With RPBE//rev-vdW-DF2, we obtain for CH2CCHCCH* dissociation to CH2CCH* + CHC* on NiAl(100)-Al (remark: not checked against measurements) a ΔE of reaction with adsorbates at infinite separation of -0.10 eV. With RPBE//rev-vdW-DF2, we obtain for the reaction Al(CH3)3* → Al(CH3)2* + CH3* on Al-terminated γ-TiAl(110) precovered with 8.8 CH3 per nm² (1.37 nm² cell) (remark: the surface itself rearranges; an adsorbed state may be short-lived; it may split as it lands; the layer has a lower arrangement that the search missed; the saddle has no imaginary mode on a rigid slab; the layer rearranges into a higher form than its reference, and a lower one may exist; the search may have missed a lower arrangement of the layer; may include a further rebuilding of the surface; the layer is metastable; the reactant is unbound in this method, so this means little) a reaction barrier measured from the adsorbed reactant of 3.88 eV.